Calculated properties

When Cl$_4$I$_2$W in Cm, no. 8 is calculated with HSEsol, the E$_{form}$ is -0.59 eV per atom.